When PdPtS2 in I4122 is calculated with revTPSS, the energy of mixing from PtS and PdS in the P42/mmc structure is -1.102 meV/atom.